Computed values

transition-state theory on rev-vdW-DF2//r²SCAN+rVV10 (no better than guessing on published processes) run on bare Mo(110) versus amorphous SiO2 with 4.1 OH per nm², initial uptake of Mo(CO)6 after the inhibitor (dimethylamino)trimethylsilane (100 Pa; a layer with a one-molecule gap in each cell wherever it stays), precursor at 10 Pa (remark: this method missed its lab check on sticking probabilities; first steps on ideal surfaces, not a film's selectivity; one patch of a glass that a learned potential made; the slab has a lower form; this approach missed its lab check on selectivity; uptake on Mo(110) may be too high; uptake on SiO2 is rough) finished: log10 of the uptake rate on Mo(110) over that on SiO2 (150 °C) = 16.2, log10 of the uptake rate on Mo(110) over that on SiO2 (250 °C) = 13.8